[DFT (r2SCAN)] LaY2Ni4Al2 (C2/m): resistivity ρ at 300 K = 48.0 uOhm cm